Computed values

Within PBE0-D3(BJ)/SMD//B3LYP-D4, the aqueous cleavage of the Ge-H bond of GeH(GeH3)2-H (a cluster model of germanium) by OH⁻ with N(CH3)4⁺ (3 further explicit waters, etchant at 1 mol/L, its parts already together, direct path with no adduct) (remark: this method missed its lab check; the change with temperature is unreliable; rough, as its top isn't a saddle; ωB97M-V's barriers for Ge and SiGe are far above those from measured etch rates) is found to have a log10 of the Eyring rate per bond in s⁻¹ (80 °C, 1 mol/L of preassociated etchant) of -4.9. Within LC-ωPBE-D3(BJ)/SMD//B3LYP-D4, hydrolysis of the Si–Ge bond in the SiGe cluster model SiH(SiH3)2-GeH3 by H2O in aqueous solution (3 further explicit waters, in pure water, direct path with no adduct) (remark: this method missed its lab check; the change with temperature is unreliable; ωB97M-V's barriers for Ge and SiGe are far above those from measured etch rates) is found to have a log10 of the Eyring rate per bond in s⁻¹ (80 °C, in pure water) of -10.5 and a log10 of the Eyring rate per bond in s⁻¹ (160 °C, in pure water) of -7.6. the rupture by HF in an aqueous medium of the germanium-germanium bond in the Ge(GeH3)(SiH3)(OH)-GeH3 cluster used to model SiGe (3 further explicit waters, etchant at 1 mol/L, direct path with no adduct) was studied in r2SCAN-D4/SMD//B3LYP-D4 (remark: this method missed its lab check; the change with temperature is unreliable; ωB97M-V's barriers for Ge and SiGe are far above those from measured etch rates), where its log10 of the Eyring rate per bond in s⁻¹ (80 °C, 1 mol/L of etchant) equals -7.2. the aqueous oxidation of the Ge-Si bond of GeH(SiH3)2-SiH3 (a cluster model of SiGe) by peracetic acid (3 further explicit waters, etchant at 1 mol/L, one-step oxidation) was studied in r2SCAN-D4/SMD//B3LYP-D4 (remark: this method missed its lab check; the change with temperature is unreliable; ωB97M-V's barriers for Ge and SiGe are far above those from measured etch rates), where its log10 of the Eyring rate per bond in s⁻¹ (80 °C, 1 mol/L of etchant) equals 0.6.